- an isolated pair of neutral Co and Tc atoms, lowest electronic state found, relative to the separate atoms: scalar-relativistic MP2 (remark: not checked against measurements; far from CCSD(T), as second order isn't enough) interatomic potential at 1.3 Å 14.76 eV, interatomic potential at 1.4 Å 4.812 eV, interatomic potential at 1.6 Å -3.755 eV
- isolated neutral Rh–Hg diatomic system, lowest electronic state found, relative to the separated-atom limit: scalar-relativistic LDA (remark: not checked against measurements) interatomic potential at 0.4 Å 8050.6 eV, interatomic potential at 0.45 Å 5602.8 eV, interatomic potential at 0.5 Å 4011.2 eV, interatomic potential at 0.6 Å 2207.4 eV, interatomic potential at 0.7 Å 1271.7 eV, interatomic potential at 0.8 Å 745.2 eV